{"compound": "perovskite rubidium manganese fluoride", "space_group": "Pm-3m", "method": "HSE06", "K_HSE06 [GPa]": 66, "HSE06 shear modulus G [GPa]": 32, "HSE06 Young's modulus [GPa]": 82, "expt.": "bulk modulus = 67.5 GPa (single crystal, 300 K, from measured elastic constants, sound velocity), shear modulus = 34.1 GPa"}
{"compound": "quadruple perovskite CeCu3Fe4O12", "space_group": "Im-3", "method": "r²SCAN+U", "net magnetic moment μ [μ_B/atom]": 0.00}
{"compound": "Cs3 Na1 O18 Pb8", "space_group": "R-3m", "method": "a learned potential, at 300 K with vibrations, on a structure that the potential relaxed and DFT didn't", "MLIP atomic volume at 300 K with phonon contributions [Å³ per atom]": 20.55}
{"compound": "Cs1 In1 Pb2 Se4", "space_group": "Cmcm", "method": "r²SCAN+rVV10", "heat of formation [eV/atom]": -0.83}
{"compound": "Rb1 Te2 Y1", "space_group": "P6_3/mmc", "method": "r²SCAN+rVV10", "net magnetic moment μ [μ_B/atom]": 0.00}
{"compound": "Ca1 O3 Tc1", "space_group": "Pnma", "method": "PBE", "net magnetic moment μ [μ_B/atom]": 0.00}
{"compound": "Bi2 Cd1 Cs1 O6", "space_group": "P-1", "method": "r²SCAN+rVV10", "incompressibility [GPa]": 42}
{"compound": "Ag15 Gd4 In5", "space_group": "P3m1", "method": "r²SCAN", "cell volume per atom [Å³ per atom]": 20.5}
{"compound": "BiSnO2I", "space_group": "Cmcm", "method": "HSE06", "calculated minimum direct band gap [eV]": 2.50, "ρ [g/cm3]": 7.49}
{"compound": "Mg1 Pt6 W1", "space_group": "Fm-3m", "method": "r²SCAN", "modulus of rigidity (G) [GPa]": 107, "Young's modulus [GPa]": 283}
{"compound": "EuCO3", "space_group": "P21/m", "method": "HSE06", "HSE06 band gap [eV]": 2.75}
{"compound": "C1 K4 O5", "space_group": "P-1", "method": "PBEsol", "cell volume per atom [Å³ per atom]": 17.9}